crystal  system  theory  remark  result
HCl attack on a Si(OSiH3)2(OH)-OSiH3 cluster representing SiO2 with Si–O bond rupture in aqueous medium  adduct-free direct pathway, 1 M etchant as a preformed complex, 3 added explicit waters  ωB97M-V/C-PCM//B3LYP-D4  this method missed its lab check  Gibbs free energy of the reactant complex relative to the separated reactants at 25 °C 23.5 kJ/mol; transition-state free energy at 25 °C for silicon–chlorine bond formation, silicon–oxygen bond cleavage and 2 hydrogen transfers, referenced to infinitely separated reactants 87.2 kJ/mol; G(product complex) − G(separated reactants) at 25 °C 62.2 kJ/mol
additional copper atom in the amorphous ZrO2 matrix  charge state +2, averaged over cells  DFT (r2SCAN)  not checked against measurements; a learned potential made the glass  barrier to diffuse 10 Å from its lowest-energy site 2.74 eV